We ran DFT-PBEsol on 1.5 µm of Al3InP4, doped to 2e15 cm⁻³ and found that its mixing enthalpy ΔH_mix relative to the binaries is 8.6 meV/atom.
When HfO2: monoclinic HfO2 with 1 Ti added, and 1 Hf and 1 O removed, structure 2f652e is calculated with our DFT code (PBEsol), the E_rel (start = 0) is -0.37 eV.
When Au3Hf2Pd3 (#25) is calculated with DFT-PBE, the theoretical density is 15.21 g/cm³, the energy above the convex hull of competing phases is 15 meV/atom, the cohesive energy is 4.80 eV per atom and the N(E_F) is 0.39 per eV per atom.
We ran two-component LDA on AsFeO4 (#20) and found that its positron bulk lifetime τ_b is 247 ps.
We ran r2SCAN+U+rVV10 on CrOCl (Pmmn) (remark: the magnetic order is undecided) and found that its largest local moment is 2.46 μ_B, its saturation magnetisation μ_0M_s is 0.74 T and its energy change from FM to the most stable non-FM ordering is 0.0 meV per magnetic atom.
We ran DFT-PBE on the (10-10) surface of LiSrPt (P63/mmc) and found that its vacuum work function is 2.69 eV.
When Ba2N2Zn (#72) is calculated with r2SCAN+rVV10, the calculated band gap is 0.50 eV.
We ran DFT-r2SCAN on AlGdNi (#189) and found that its theoretical density is 7.35 g/cm³, its cohesive energy is 4.63 eV per atom and its N(E_F) is 0.62 per eV per atom.
We ran r2SCAN+rVV10 on the FO2Ta (0 0 1) surface (#123) and found that its surface energy is 0.73 J/m2.
We ran our DFT code (PBE-D3) on GeMe(OMe)2(NHMe), 200 °C and found that its energy of the transition state on the oxide is -0.14 eV, its surface reaction energy on oxide is -0.42 eV, its log10 selectivity towards oxide is 6.08 and its log₁₀ of the saturation dose for coating the hole, in Pa·s is 1.78.
We ran VASP (PBEsol with hybrid band edges) on diamond (C) containing 10^16.3 B atoms/cm³, synthesized in 10^−3 bar of hydrogen at 1100 °C and subsequently heat-treated at 1100 °C (remark: hydrogen from H2 or its compound with the anion, whichever gives it the lower chemical potential; an upper limit) and found that its base-10 logarithm of the compensating charge per cubic centimeter is 12.
We ran DFT-r2SCAN on the (112) surface of LaAu (Cmcm) and found that its vacuum work function is 2.86 eV.
When Br3PbRb (#148) is calculated with DFT-HSE06, the calculated band gap is 4.20 eV.
When the Ni6Sn6Ta5 (0 0 1) surface (#8) is calculated with RPBE, the RPBE ΔE_ads(*O) is -2.24 eV.
We ran DFT-r2SCAN on MoNi2As3 (P-6m2) and found that its calculated band gap is 0.00 eV.
We ran DFT-r2SCAN on Nb3Os2CuSn3 (P-62m) and found that its total magnetic moment per atom is 0.00 Bohr magnetons per atom.
When NpOBr (P4/nmm) is calculated with DFT-r2SCAN, the largest local moment is 3.35 μ_B, the saturation magnetisation μ_0M_s is 0.00 T and the energy change from FM to the most stable non-FM ordering is -1 meV per magnetic atom.
When CuScO2, doped with 10^19.98 cm⁻³ Mg, grown at 350 °C with anion share 0.7 and copper share 1 and 10^−0.5 bar of hydrogen, annealed at 350 °C is calculated with VASP (PBEsol with hybrid band edges) (remark: hydrogen from H2 or its compound with the anion, whichever gives it the lower chemical potential), the acceptor ionization energy is 0.256 eV.
We ran r2SCAN energies of spin-polarised determinants on NV (charge state −1, cap = Ge, side = back = Sn) in zinc-blende SiC with strain components (0%, +2%, +2%) and found that its singlet–triplet gap (E_S − E_T) is 0.13 eV.
When the AlGa2I5 (0 1 0) surface (#14) (against: Si) is calculated with DFT-r2SCAN, the IE (semilocal DFT) is 6.06 eV and the semilocal electron affinity χ = E_vac − E_C is 2.97 eV.
We ran DFT-PBE on rock-salt YAs (Fm-3m) and found that its calculated band gap is 0.00 eV.
We ran our DFT code (LDA) on Si impurity in Cu at 430 °C and +0.4 GPa (remark: positive pressure is hydrostatic tension) and found that its solute–vacancy pair binding energy (E_bind) is 0.205 eV, its exchange activation energy is 0.668 eV, its impurity relaxation volume is 1.09 Å³ and its log10 of the solute diffusion coefficient in cm²/s is -15.93.
We ran DFT-PBEsol on AlGa2InSb4 under +2% strain and found that its mixing enthalpy ΔH_mix relative to the binaries is 12.7 meV/atom.
We ran DFT-r2SCAN on BaO2Zn (#152) and found that its theoretical density is 5.80 g/cm³, its energy above the convex hull of competing phases is -11 meV/atom and its cohesive energy is 4.56 eV per atom.